First-principles data

Sc2VAsO8 (I-4m2) by GGA-PBEsol → Debye temperature from elastic constants 566.5 K
Fe2Pt4Ni3 (C2/m) by EAM (force field) → volume per atom 12.4 Å³ per atom
RbLaS2 (R-3m), (11-20) slab, 6.4 Å film by r²SCAN+D4 → CBM depth below vacuum 1.88 eV
Pt2Ag (P3), Co substitutional on Pt (CoPt) (site 1 of 4), 1 in 24 by r²SCAN → a-axis lattice constant 5.589 angstrom, length of lattice vector c 6.963 angstrom, ⟨dNN⟩ (dopant site, 12-fold coordination) 2.768 angstrom, relative change in volume per atom -0.530 %
ordered Hf0.5Zr0.5N (P-6m2), Ti substitutional on Hf (TiHf), 1 in 9 by r²SCAN → DOS near EF (about ±0.4 eV) 0.259 states/eV per atom
ZnCrAlS4 (Imma), Si substituting for Al, 1 in 4 by r²SCAN+rVV10 → substitutional energy 2.51 eV
WAg (Cmme), (100) slab, 4.7 Å film by HSE → DOS near EF (about ±0.2 eV) 0.520 states/eV per atom
ScAg2InO4 (P-3m1), (10-10) slab, 5.6 Å film by GGA-PBEsol → surface energy per unit area 0.72 J/m2
Zn2STe (P3m1), neutral Te vacancy (site 3 of 4), 48-atom cell by HSE → theoretical largest Eg near the Fermi energy 1.183 eV, theoretical gap between the highest occupied and lowest unoccupied levels 1.183 eV [experiment: undoped ZnS0.5Te0.5 (alloy): band gap 2.36 eV]
CoPt3, (111) film, about 11 Å thick, with Zn for the outermost Co by GGA-PBEsol → mean nearest-neighbour (NN) spacing 2.671 angstrom, thickness d from the bottommost to the topmost atom 9.091 angstrom, distance from a substituted site to the nearest host atom in the film 2.712 angstrom
yttrium tetraboride (P4/mbm), (101) slab, 6.9 Å film by GGA-PBEsol → surface energy per unit area 2.51 J/m2
silicon diselenide (P-4m2), 2D sheet, 2 layers by SCAN+rVV10 → theoretical direct band gap 1.653 eV
Ge7S2Te5 (Cm), Bi substitutional on Te (BiTe) (site 3 of 5), 1 in 15 by r²SCAN+rVV10 → theoretical largest Eg near the Fermi energy 0.518 eV, theoretical gap between the highest occupied and lowest unoccupied levels 0.000 eV
scheelite lutetium niobate (I41/a) by r²SCAN → volume per atom 11.9 Å³ per atom
V3W3N4 (P4mm), neutral W vacancy (site 3 of 3), 40-atom cell by GGA-PBEsol → DOS near EF (about ±0.4 eV) 0.507 states/eV per atom
YFeIrSi2 (I-4m2), (100) surface, 6.0 Å film by GGA-PBEsol → surface energy per unit area 2.45 J/m2
Zr3Rh2NiGa3 (P-62m), (10-10) slab, 18.5 Å film by r²SCAN → work function 3.80 eV
anti-bixbyite zinc nitride, S substitutional on N (SN) (site 2 of 2), 1 in 16 by PET-OMat-S (machine-learned potential) → substitutional energy -0.72 eV
iron dititanate (P-1) by r²SCAN+rVV10 → theoretical largest Eg near the Fermi energy 0.944 eV, theoretical gap between the highest occupied and lowest unoccupied levels 0.429 eV
Nb8Mo (I4/mmm), (100) surface, 9.8 Å film by HSE (remark: doubtful: it includes the strain energy of another functional's geometry) → surface energy per unit area 2.46 J/m2
NaLiBa2H6 (P4/mmm) by DFT-LDA → theoretical largest Eg near the Fermi energy 1.908 eV, theoretical gap between the highest occupied and lowest unoccupied levels 1.908 eV
NbRuPt2 (P4/mmm) by r²SCAN+SOC → DOS near EF (about ±0.4 eV) 0.553 states/eV per atom
copper antimony disulfide (P-1), Ni substitutional on Cu (NiCu) (2-fold site), 1 in 8 by r²SCAN+rVV10 → substitutional energy 0.03 eV
YSc2Al (P4mm) by GGA-PBEsol → theoretical energy band gap 0.00 eV